Calculated properties

MgHfN2 (I41/amd)
functional: HSEsol
enthalpy of formation: -1.65 eV atom⁻¹